AuAg14Zn [Amm2], neutral Ag vacancy (site 5 of 7), 32-atom cell
functional: r2SCAN
avg. 1NN radial relaxation around the defect (+ outward, − inward): -0.031 Å
maximum change in position of a host atom: 0.054 Å

Ta7W5 [Cmmm]
functional: r2SCAN
lattice constant a: 6.478 Å
unit cell dimension b: 19.56 Å
unit cell dimension c: 3.222 Å

tetragonal V3Mo2Ru [P4/mmm, no. 123], manganese atom occupying a ruthenium lattice site, substitution level 1/4
functional: PBEsol
DOS near E_F (about ±0.4 eV): 0.690 states/eV per atom

orthorhombic KCO2H [Cmcm, no. 63], (1 0 0) surface, 5.8 Å thin film
functional: r2SCAN
surface energy per unit area: 0.31 J/m2

trigonal HfNiAuAl [P-3m1, no. 164], (10-10) surface, 7.3 Å thin film
functional: HSE06
computed energy band gap: 0.00 eV

hexagonal SrPt3Si2 [P63/mmc, no. 194]
functional: HSE06
DOS near E_F (about ±0.4 eV): 0.305 states/eV per atom

monoclinic WMoSiGe3 [Cm, no. 8]
functional: r2SCAN+SOC
DOS near E_F (about ±0.2 eV): 0.140 states/eV per atom

CdSnGe2O6 [C2/c], (001) surface, 10.5 Å film
functional: SG4
remark: doubtful: it includes the strain energy of another functional's geometry
surface energy per unit area: 0.43 J/m2

Pt2ZnAu [C2/c]
functional: HSE06
computed energy band gap: 0.00 eV

trigonal La3Sb2S [P-3m1, no. 164], neutral native antimony interstitial, 24-atom simulation cell
functional: SCAN
remark: doubtful: the average over energy may be far from the value at the Fermi level itself, and can even change the other way
DOS near E_F (about ±0.4 eV): 0.272 states/eV per atom

rhombohedral Ta3MoVSe10 [R3m, no. 160], neutral molybdenum on the selenium site (site 9 of 10), 45-atom simulation cell
functional: r2SCAN+rVV10
avg. 1NN radial relaxation around the defect (+ outward, − inward): -0.103 Å
maximum change in position of a host atom: 0.248 Å

monoclinic In6GaAlN8 [Cm, no. 8], neutral indium vacancy (site 4 of 6), 32-atom simulation cell
functional: vdW-DF2
total magnetic moment per cell: 2.999 Bohr magnetons
largest local magnetic moment (spin contribution): 0.485 Bohr magnetons

monoclinic InSbSe [Pm, no. 6], sheet, 2 ML
functional: r2SCAN+rVV10
average electron effective mass: 0.26 m0

orthorhombic LaAgGa2 [Cmcm, no. 63]
functional: HSE06
compression modulus: 67 GPa

triclinic KBr3 [P-1, no. 2], (1 1 0) surface, 10.9 Å thin film
functional: HSE06
computed direct band gap: 2.860 eV

PtCu3Al3 [R3m], neutral Pt-on-Al antisite (next to 6 Al and 6 Cu), 28-atom cell, from the pure elements
functional: vdW-DF2
remark: doubtful: it includes the strain energy of another functional's geometry
formation enthalpy: -0.89 eV

monoclinic CsRb2Cr3Se6 [Cm, no. 8]
functional: LDA
computed energy band gap: 0.79 eV

monoclinic Cd4ZnSeTe4 [Cm, no. 8], neutral cadmium vacancy (site 2 of 4), 30-atom simulation cell
functional: r2SCAN
avg. 1NN radial relaxation around the defect (+ outward, − inward): -0.176 Å
maximum change in position of a host atom: 0.322 Å

Mg3Y3Zn2Al [P-62m], (10-10) surface, 6.6 Å film
functional: PBEsol
surface energy per unit area: 1.31 J/m2

rhombohedral Ag3Cu4 [R-3m, no. 166]
functional: EAM (force field)
compression modulus: 140 GPa

monoclinic In8PAs7 [Pm, no. 6], neutral phosphorus on the arsenic site (site 2 of 7), 32-atom simulation cell
functional: r2SCAN
avg. 1NN radial relaxation around the defect (+ outward, − inward): -0.053 Å
maximum change in position of a host atom: 0.062 Å

orthorhombic Ti2NbGe6 [C222, no. 21], (0 0 1) surface, 13.5 Å thin film
functional: PBEsol
workfunction: 4.11 eV

orthorhombic Ag2MnSbSe4 [Pmn21, no. 31]
functional: r2SCAN
lattice constant a: 8.591 Å
unit cell dimension b: 7.385 Å
unit cell dimension c: 6.937 Å

tetragonal CoNi5Cu4 [P4/mmm, no. 123]
functional: PBEsol
transverse elastic wave velocity in the polycrystal: 2.977 km s⁻¹
Debye temperature from elastic wave velocities: 450.4 K

rhombohedral Ti8C5O3 [R-3m, no. 166], neutral titanium vacancy (next to 4 C and 2 O), 32-atom simulation cell
functional: r2SCAN
avg. 1NN radial relaxation around the defect (+ outward, − inward): 0.079 Å
maximum change in position of a host atom: 0.116 Å

monoclinic NaNiO2 [P21/c, no. 14], (0 1 0) surface, 4.5 Å thin film
functional: r2SCAN+rVV10
remark: doubtful: it includes the strain energy of another functional's geometry
surface energy per unit area: 1.45 J/m2

trigonal Nb4V2CN5 [P3m1, no. 156]
functional: HSE06
DOS near E_F (about ±0.4 eV): 0.231 states/eV per atom

Pb5SnTe6 [C2/m], (010) surface, 13.6 Å film
functional: WC
computed energy band gap: 0.71 eV

orthorhombic LaO3 [Cmcm, no. 63], (0 0 1) surface, 10.4 Å thin film
functional: r2SCAN+D3(BJ)-ATM
workfunction: 4.01 eV

rhombohedral Ca3ZnMnO6 [R-3c, no. 167], copper atom occupying a zinc lattice site, substitution level 1/4
functional: GAM
remark: not the ground state
total magnetic moment per cell: 13 Bohr magnetons
largest local magnetic moment (spin contribution): 2.962 Bohr magnetons

ErTiGe, (001) film, about 8 Å thick, with Gd for the outermost Er
functional: PBEsol
mean distance to the closest neighbouring atom: 2.790 Å
thickness excluding van der Waals radii: 5.219 Å
minimum distance d_min from a substitution site to any atom in the rest of the slab: 2.935 Å

Cd3ZnS3Se [Cm]
functional: Stillinger-Weber (force field)
minimum optical phonon frequency ω_min at the Γ point (imaginary modes negative): 91.15 cm-1